First-principles data

PBE gives tetragonal CsCr2OS2 (P4/mmm) a volume of 19.8 Å³/atom.

r²SCAN gives ScMgRhPb (F-43m) a volume of 19.2 Å³/atom.

r²SCAN predicts that trigonal Rb2Y2SnS6 (P-31m) has a volume of 28.8 Å³/atom.

r²SCAN+rVV10 predicts that orthorhombic YAgSe2 (P212121) has a volume of 24.5 Å³/atom.

HSE06 gives trigonal Ra2BiTaO6 (P3m1) a volume of 21.4 Å³/atom.

r²SCAN+rVV10 gives monoclinic Ra3BaGe2 (P21/m) a volume of 41.0 Å³/atom.

vdW-DF-cx gives monoclinic KLiPtSe3 (C2/m) a volume of 26.3 Å³/atom.

r²SCANh predicts that monoclinic Li4Ti3O8 (C2/m) has a volume of 9.4 Å³/atom.